We ran r²SCAN+rVV10 on Au₂La₃As₄ (C2/m, monoclinic) and found that its n(La 5d) per atom summed over filled states is 2.0, its n(La 4f) per atom summed over filled states is 0.2, its occupied La 4f band center relative to the Fermi level is -1.47 eV, its n(Au 5d) per atom summed over filled states is 9.6, its occupied Au 5d band center relative to the Fermi level is -4.52 eV and its n(As 4s) per atom summed over filled states is 1.6.